Calculated properties

According to HSE06 with spin-orbit coupling where it matters, averaged at 300 K, over all directions, HgCdAl4Te8 in C2 (carriers: holes) has a ⟨m$_h$*⟩ (HSE06) of 0.47 m₀.
According to HSE06 with spin-orbit coupling where it matters, averaged at 300 K, over all directions, AgBe2AlTe4 in I-4 has a ⟨m$_h$*⟩ (HSE06) of 0.49 m₀.
According to HSE06 with spin-orbit coupling where it matters, averaged at 300 K, over all directions, CaMg$_2$AsP in P2/c (carriers: holes) has a ⟨m$_h$*⟩ (HSE06) of 0.47 m₀.
According to HSE06 with spin-orbit coupling where it matters, averaged at 300 K, over all directions, copper aluminum ditelluride (CuAlTe$_2$) in I-42d has a ⟨m$_h$*⟩ (HSE06) of 0.51 m₀.
According to HSE06 with spin-orbit coupling where it matters, averaged at 300 K, over all directions, Be4TeSe3 in Pmn21 (carriers: holes) has a ⟨m$_h$*⟩ (HSE06) of 0.52 m₀.
At the HSE06 with spin-orbit coupling where it matters, averaged at 300 K, over all directions level, CH$_3$NH$_3$TlGe$_2$Cl$_6$ in P1 (carriers: holes) shows a ⟨m$_h$*⟩ (HSE06) of 0.73 m₀.
At the HSE06 with spin-orbit coupling where it matters, averaged at 300 K, over all directions level, Mg$_3$In$_2$AlP$_3$Se$_2$S in Pmn2$_1$ (carriers: holes) shows a ⟨m$_h$*⟩ (HSE06) of 0.49 m₀.
According to HSE06 with spin-orbit coupling where it matters, averaged at 300 K, over all directions, TlIrS$_2$ in R-3m has a ⟨m$_h$*⟩ (HSE06) of 0.56 m₀.